Calculations on BBeCN₃ in P1, No. 1 with derived from r²SCAN and from AFQMC on cohesion (with the RPA's size correction) yield a volume-normalised AFQMC cohesive energy of 0.653 eV/Å³.